Calculated properties

formula  space group  functional  result
Ti₂PdN  R3̄m, No. 166  PBEsol  elastic Debye temperature θ_D 498.0 K
HfSn₃S₂Se₆  Pm, No. 6  B1WC  calculated width of the largest electronic gap close to E_F 0.427 eV; calculated highest occupied to lowest unoccupied eigenvalue gap 0.427 eV